compound, space group, system, method, remark, result
gas-phase reaction ScBrF2 + HF → ScF3 + HBr, -, -, CCSD(T)//ωB97X-D3(BJ), the same calculation in ωB97M-V missed its lab check on transition metals' reaction enthalpies, reaction enthalpy at 298 K -8.6 kJ/mol
gaseous SiCl2(NMe2)2, -, name: dichlorobis(dimethylamino)silane, G0W0@ωB97X-D3(BJ)//ωB97X-D3(BJ), -, "binding energy of occupied level 1 (counted from the highest, with levels of like energy grouped) 9.2 eV; binding energy of occupied level 2 (counted from the highest, with levels of like energy grouped) 11.4 eV; binding energy of occupied level 3 (counted from the highest, with levels of like energy grouped) 11.7 eV; binding energy of occupied level 4 (counted from the highest, with levels of like energy grouped) 12.1 eV; binding energy of occupied level 5 (counted from the highest, with levels of like energy grouped) 12.9 eV; binding energy of occupied level 6 (counted from the highest, with levels of like energy grouped) 13.4 eV"
amorphous ternary oxide containing indium and gallium in a mole ratio of 1 to 2, -, "O atom (bonded to 2 In and 1 Ga; 2.41 Å from the defect) at an O vacancy (charge +2; the missing O was bonded to 2 In and 2 Ga; nearest metals In at 2.0 Å, Ga at 2.3 Å, Ga at 2.4 Å, In at 2.5 Å and In at 3.5 Å)", r2SCAN, "not checked against measurements; a learned potential made the glass; without the cell's charged background, about 0.2 eV higher per unit of positive charge; with the core hole its sign may differ", initial-state O 1s binding-energy shift (relative to its element's mean in the defect-free film) -0.13 eV; initial-state O 1s binding-energy shift (relative to the same atom without the defect) 0.29 eV
reaction H2* + Cl* → HCl* + H* on Si-terminated CoSi2(111) precovered with 9.9 Cl per nm², -, 1.12 nm² cell, optB88-vdW//rev-vdW-DF2, not checked against measurements; the surface itself rearranges; the layer rearranges into a lower form than its reference; the layer has a lower arrangement that the search missed; may include a further rebuilding of the surface, reaction energy (each species adsorbed separately) -0.10 eV
ferroelectric orthorhombic hafnium(IV) oxide, -, "Sc_Hf-Sc_Hf complex, in its lowest form at each charge", r2SCAN, the pair may not be bound; not checked against measurements, "lowest principal value of the elastic dipole (positive if it expands the crystal) (charge -2, Fermi level at the valence band top) -0.8 eV; middle principal value of the elastic dipole (positive if it expands the crystal) (charge -2, Fermi level at the valence band top) 5.4 eV; highest principal value of the elastic dipole (positive if it expands the crystal) (charge -2, Fermi level at the valence band top) 6.0 eV"
sinoite (disilicon dinitride oxide), -, "F_O-Al_Si complex, charge -1, spin 1/2, about C1 symmetry", r2SCAN on HSE06 geometries, this charge is never the stable one, net spin on all the Al atoms 0.12 electrons; net spin on all the F atoms 0.15 electrons; net spin on all the N atoms 0.22 electrons; net spin on all the O atoms 0.03 electrons; net spin on all the Si atoms 0.47 electrons
GaAs (gallium monoarsenide), -, "Li_i-Mg_Ga complex, charge 0, C2v symmetry, local vibrational mode: the 6th highest of 6", r2SCAN, may lie within the host's longitudinal optical band, share of the mode's kinetic energy (on the defect's Mg) 0.63; share of the mode's kinetic energy (on an As 2.48 Å from the defect's Li) 0.12; share of the mode's kinetic energy (on an As 2.49 Å from the defect's Li) 0.12; angle of the motion from a ⟨110⟩ direction (for the defect's Mg) 0 degrees
"fluorinated TiO2 anatase (001) carrying 4.7 atop F per square nanometre, after each of 1.6 O per square nanometre was replaced by 2 F", -, 1.28 nm² cell, r2SCAN+rVV10, "a rebuilt layer, which a real surface needn't reach", mean Bader charge (added F bonded to 2 Ti) -0.71 e; mean F-Ti bond length (added F bonded to 2 Ti) 1.996 Å
adsorbed Ta monomer on Rh(111) stretched biaxially by 1.5%, -, -, PBEsol, the same calculation in r2SCAN+rVV10 missed its lab check on metal adatoms, adsorption energy from the free atom (negative if bound) -8.854 eV
α-tellurium(IV) oxide, P41212, Ag_Te defect, r2SCAN, -, Bader charge of the Ag atom (defect charge +1) 0.99 e; Bader charge of the Ag atom (defect charge -1) 1.15 e; Bader charge of the Ag atom (defect charge -2) 1.00 e; Bader charge of the Ag atom (defect charge -3) 0.73 e
gas-phase ion-pair formation e⁻ + TeH(hmds) → Te(hmds)⁺ + H⁻ + e⁻, -, hmds: bis(trimethylsilyl)amido, B2GP-PLYP-D3(BJ)//ωB97X-D3(BJ), not checked against measurements, thermochemical threshold energy at 0 K 9.11 eV
amorphous 2:1:3 indium-gallium-zinc oxide, -, "In atom (bonded to 5 O and 1 H; to 6 O without the defect; 2.03 Å from the defect) at an O vacancy holding one H (charge +1; as H on metal; the missing O was bonded to 2 In and 1 Ga; nearest metals In at 2.1 Å, In at 2.3 Å, Ga at 2.7 Å, Zn at 3.0 Å and Ga at 3.2 Å)", LAK on r2SCAN geometries, "such values missed their lab check, which had only other elements; a learned potential made the glass; includes a lasting rearrangement of the glass; the sign means little, as η is near 1", quadrupole coupling C_Q of ¹¹⁵In -197 MHz
Hf, P63/mmc, Ge on Hf's site, RPBE on r2SCAN geometries, not checked against measurements, solution energy (against bulk Ge) -0.54 eV
an isolated pair of neutral Lu and Pb atoms, -, "lowest electronic state found, relative to the separate atoms", scalar-relativistic CCSD(T), "not checked against measurements; lacks spin-orbit coupling, which matters here", interaction energy (2 Å apart) 4.819 eV; interaction energy (2.2 Å apart) 0.999 eV; interaction energy (2.4 Å apart) -0.823 eV; interaction energy (2.6 Å apart) -1.699 eV
amorphous Ga-Zn oxide (Ga:Zn = 2:1), -, "Ga atom (bonded to 4 O; 2.69 Å from the defect) at interstitial H (charge -1; as a hydroxyl; nearest metals Ga at 2.4 Å, Ga at 2.4 Å, Ga at 2.7 Å, Zn at 2.8 Å and Ga at 3.1 Å)", r2SCAN, "not checked against measurements; a learned potential made the glass; metals trap two of the electrons; includes a lasting rearrangement of the glass; without the cell's charged background, about 0.2 eV higher per unit of positive charge; with the core hole its sign may differ", initial-state Ga 1s binding-energy shift (relative to its element's mean in the defect-free film) 0.15 eV; initial-state Ga 1s binding-energy shift (relative to the same atom without the defect) 0.25 eV
amorphous ternary oxide containing gallium and zinc in a mole ratio of 5 to 1, -, "Ga atom (bonded to 5 O; 3.47 Å from the defect) at interstitial H (charge -1; as a hydroxyl; nearest metals Ga at 2.4 Å, Ga at 2.5 Å, Zn at 2.8 Å, Ga at 2.9 Å and Ga at 3.0 Å)", r2SCAN, such values missed their lab check; a learned potential made the glass; metals trap two of the electrons; includes a lasting rearrangement of the glass, quadrupole coupling C_Q of ⁷¹Ga 7.1 MHz; field-gradient asymmetry η 0.07
amorphous ternary oxide containing indium and zinc in a mole ratio of 1 to 5, -, "O atom (bonded to 2 In and 2 Zn; 3.76 Å from the defect) at interstitial H (charge -1; as a hydroxyl; nearest metals Zn at 2.3 Å, Zn at 2.3 Å, Zn at 2.6 Å, In at 2.6 Å and In at 2.6 Å)", r2SCAN, "such values missed their lab check; a learned potential made the glass; metals trap two of the electrons, and in HSE06 such forms are almost never as stable as charge +1", quadrupole coupling C_Q of ¹⁷O 1.47 MHz; field-gradient asymmetry η 0.51
Mo vacancy near the interface of a-HfO2 on single-layer MoS2, -, "3.1 Å into the monolayer MoS2 from interface 2, at a site bonded to 6 S", HSE06+D3(BJ), one site in one model; the carrier is trapped on other atoms nearby, "net spin moment (charge state +1) 1 μB; shortest distance across the vacancy, S-S (charge state +1) 2.04 Å; largest Hirshfeld spin of one atom, on Mo (charge state +1) 0.59 μB"
H2O adsorbed on Si-terminated TaSi2(10-12) precovered with 11.8 O per nm², -, 1.53 nm² cell, rev-vdW-DF2, this method missed its lab check on clean surfaces; the surface itself rearranges; the layer rearranges into a lower form than its reference, adsorption energy (negative if bound) -0.87 eV; change in adsorption energy from the clean surface (positive if weaker) -0.44 eV
Pb monomer on bare InP(110), -, -, transition-state theory on rev-vdW-DF2 with r2SCAN+rVV10's prefactor, the same calculation in r2SCAN+rVV10 missed its lab check on barriers, rate per path of hopping in the second easiest direction (25 °C) 6.3e-05 s⁻¹; rate per path of hopping in the second easiest direction (100 °C) 0.12 s⁻¹; rate per path of hopping in the second easiest direction (250 °C) 690 s⁻¹; rate per path of hopping in the second easiest direction (400 °C) 83000 s⁻¹
reaction [Sb(OH)6]⁻ + H4SiO4 ⇌ [Sb(H3SiO4)(OH)5]⁻ + H2O in aqueous solution, -, "ligand, in any protonation state: silicate", ωB97M-V/SMD//B3LYP-D4 with 12 explicit outer waters, "not checked against measurements, and ωB97M-V/SMD's mean absolute error on binding constants is 2.5 log units", log10 of the equilibrium constant at 25 °C 2.2; standard Gibbs energy of reaction at 25 °C -12.4 kJ/mol
initially clean Ge(100)-p(2×2) with buckled dimers after adsorption of 3.1 I atoms per nm², -, "reaction HI(g) → I(surface) + 1/2 H2(g), 1.28 nm² cell", HSE06//r2SCAN+rVV10, r2SCAN+rVV10 missed its lab check on metals, mean reaction energy (from zero up to this coverage) -1.38 eV
HfZrO4 (hafnium zirconate), Pc, "N_O defect, on the O site with 2 Hf + 2 Zr neighbours at a mean 2.19 Å, net spin 1 μB at charge 0 and 0 μB at charge -1, in a metastable form at charge 0", HISS, one charge is never the lowest (negative U), mass-weighted displacement ΔQ between the charge states (0/-1) 3.02 amu^½ Å; largest displacement of an atom between the charge states (0/-1) 0.13 Å
MgO (magnesium monoxide), -, "Na_Mg-Na_Mg complex, charge -1, spin 1/2, about C2v symmetry, nucleus: Mg with 6 O at 2.07 to 2.19 Å, 2.19 Å from the atom with the most spin, mean of 2 alike", PBEsol on HSE06 geometries, "HSE06, which gave the structure, may spread the hole too far; the isotropic part lacks core polarization", isotropic ²⁵Mg hyperfine coupling a 1.52 MHz; axial ²⁵Mg hyperfine coupling b (A∥ = a + 2b) -0.12 MHz
gas-phase reaction Al(C2H5)3 + PH3 → Al(C2H5)2(PH2) + C2H6, -, -, transition-state theory with Eckart tunneling on PW6B95-D3(BJ)//ωB97X-D3(BJ), the same calculation in ωB97M-V missed its lab check on rates, "log10 of the rate constant in cm³ molecule⁻¹ s⁻¹ (100 °C, high-pressure limit) -23.0; log10 of the rate constant in cm³ molecule⁻¹ s⁻¹ (200 °C, high-pressure limit) -21.1; log10 of the rate constant in cm³ molecule⁻¹ s⁻¹ (300 °C, high-pressure limit) -19.8; log10 of the rate constant in cm³ molecule⁻¹ s⁻¹ (400 °C, high-pressure limit) -18.8"
t-phase (P42/nmc) HfO2 with Al and Y dopants on 3.12% and 3.12% of the cation sites and compensating vacancies on 1.56% of the O sublattice, -, "stress-free, one quasi-random Hf30AlYO63 cell", LDA, "not checked against measurements; the tetragonal cell is distorted, and is tetragonal only on average", shortest edge of the pseudocubic cell 5.019 Å; middle edge of the pseudocubic cell 5.031 Å; longest edge of the pseudocubic cell 5.110 Å
AlN (aluminium nitride), P63mc, "V_Al at the perfect basal screw dislocation, Burgers vector 1/3⟨11-20⟩, line along ⟨11-20⟩, core structure: shuffle set, in the middle of a six-membered ring, one defect per 12.4 Å of line", HSE06 on r2SCAN geometries, not checked against measurements, "most stable charge state (at the core, Fermi level at mid-gap) -1 e; most stable charge state (in the bulk, Fermi level at mid-gap) -3 e; transition level above the bulk valence band (+3/+2, at the core) 0.77 eV; transition level above the bulk valence band (+2/0, at the core) 1.26 eV; transition level above the bulk valence band (0/-1, at the core) 2.05 eV; transition level above the bulk valence band (-1/-3, at the core) 3.19 eV"
"GeH(OH)2-SiH3 + NH4⁺/F⁻ (aqueous Ge–Si cleavage, SiGe cluster model)", -, "3 further explicit waters, etchant at 1 mol/L, its parts already together, associative path", PBE0-D3(BJ)/SMD//B3LYP-D4, this method missed its lab check; the change with temperature is unreliable; ωB97M-V's barriers for Ge and SiGe are far above those from measured etch rates, "log10 of the Eyring rate per bond in s⁻¹ (80 °C, 1 mol/L of preassociated etchant) -8.7"
am-Ga2O3, -, "Ga atom (bonded to 4 O; 3.60 Å from the defect) at an O vacancy (charge 0; the missing O was bonded to 3 Ga; nearest metals Ga at 1.6 Å, Ga at 1.8 Å, Ga at 2.1 Å, Ga at 3.1 Å and Ga at 3.3 Å)", r2SCAN, not checked against measurements; a learned potential made the glass; with the core hole its sign may differ, initial-state Ga 1s binding-energy shift (relative to its element's mean in the defect-free film) 0.17 eV; initial-state Ga 1s binding-energy shift (relative to the same atom without the defect) -0.03 eV
diffusion of the pair of substitutional Cl and a vacancy on Ru sites along the Σ3 (111)[1-10] symmetric tilt grain boundary in CsCl-type RuAl, -, -, RPBE, not checked against measurements; may depend on the cell's width, "migration barrier (along [1-10]) 2.88 eV; migration barrier (along [11-2]) 2.88 eV; migration barrier in the easiest direction minus the bulk's 0.73 eV; migration barrier in the easiest direction minus the bulk's, plus the segregation energy -2.27 eV"
amorphous ternary oxide containing indium and zinc in a mole ratio of 1 to 3, -, "O atom (bonded to 2 In and 2 Zn; 3.21 Å from the defect) at an O vacancy (charge 0; the missing O was bonded to 2 In and 1 Zn; nearest metals Zn at 1.2 Å, In at 1.9 Å, In at 2.1 Å, Zn at 3.2 Å and Zn at 3.4 Å)", HSE06 on r2SCAN geometries, such values missed their lab check; a learned potential made the glass, quadrupole coupling C_Q of ¹⁷O -3.52 MHz
GeS2 in non-crystalline form, -, "one Cl2 molecule, at one cell's bottleneck, centred 1.91 Å from the nearest atom of the undisturbed glass, closest contact Cl to S 3.06 Å", PBE0-D3(BJ) on r2SCAN+rVV10 geometries, "not checked against measurements; a learned potential made the glass; for the intact gas, which may also react with the glass", "barrier to permeation (highest point of the easiest path through the glass, relative to the free gas) 0.82 eV; barrier to diffusion (highest point of the easiest path through the glass, relative to the lowest site) 1.24 eV"